With PBEsol, we obtain for orthorhombic Ti2Nb3B6 (Cmmm, #65) a phonon-limited resistivity at 300 K along the best direction of 7.74 μΩ cm, a ratio of the highest to the lowest resistivity by direction of 2.17, a phonon-limited resistivity at 77 K by Ziman's formula of 0.57 μΩ cm, a rise of the phonon-limited resistivity with temperature at 300 K of 0.489 % per K, a Drude lifetime of the electrons at 300 K of 34.6 fs and a plasma energy in PBEsol of 3.54 eV. With r2SCAN, we obtain for MgP2O6 (C2/c) a lattice thermal conductivity along a at 300 K by the Boltzmann equation in r2SCAN of 5.55 W/(m K), a lattice thermal conductivity along b at 300 K by the Boltzmann equation in r2SCAN of 5.54 W/(m K), a lattice thermal conductivity along c at 300 K by the Boltzmann equation in r2SCAN of 12.38 W/(m K), a free path beyond which half of the heat is carried at 300 K by the Boltzmann equation in r2SCAN of 15.7 nm, a mean lattice thermal conductivity with one isotope of each element at 300 K by the Boltzmann equation in r2SCAN of 7.65 W/(m K) and a share of the heat-carrying phonons' scattering that is by four-phonon collisions at 300 K by the Boltzmann equation in r2SCAN of 17.8 %. Calculations on the (102) orthorhombic Ti6ON2 surface (Pnnm, #58) with r2SCAN yield a surface energy of 2.5 J/m2. Calculations on BeGeAs2 (I-42d) with perturbation theory (r2SCAN) yield an electronic permittivity, as AMSET was given it of 11.1.